First-principles data

an N vacancy with added F near the interface of Si3N4 on the polar faces of GaN, 5.1 Å into the amorphous Si3N4 from interface 1, the Ga face, (0001), of GaN against Si3N4 by r2SCAN (remark: one site in one model; includes a wider rearrangement of the stack; not checked against measurements) => F binding energy (positive if bound) relative to interstitial F 4.7 Å into amorphous Si₃N₄, Fermi level at mid-gap of GaN 0.90 eV, F binding energy, EF at the bottom of the GaN conduction band, reference interstitial F 4.7 Å into amorphous Si₃N₄, positive when bound -1.94 eV